1. monoclinic Ca2MoO5 (C2): GGA-PBEsol (remark: without LO-TO splitting) top zone-centre optical mode 800 cm⁻¹
2. NiO2F (C2221): r2SCAN meta-GGA (remark: without LO-TO splitting) top zone-centre optical mode 1076 cm⁻¹
3. tetragonal MgHfBi (P4/nmm): PET-OMat-S (machine-learned potential) (remark: without LO-TO splitting) top zone-centre optical mode 229 cm⁻¹
4. IrRhZnAl (F-43m): optB88-vdW (remark: without LO-TO splitting) top zone-centre optical mode 290 cm⁻¹
5. Ti2MoCu (P4/mmm): EAM (force field) (remark: doubtful: it relaxed to a cell whose proportions differ from the given one's by over 8%; without LO-TO splitting) top zone-centre optical mode 250 cm⁻¹
6. cubic TaW2Mo (F-43m): GGA-PBEsol (remark: without LO-TO splitting) top zone-centre optical mode 231 cm⁻¹
7. monoclinic Co3Ni2O8 (C2/m): MACE-MPA-0 (machine-learned potential) (remark: without LO-TO splitting) top zone-centre optical mode 573 cm⁻¹
8. BaScCuTe3 (P21/m): GGA-PBEsol (remark: without LO-TO splitting) top zone-centre optical mode 232 cm⁻¹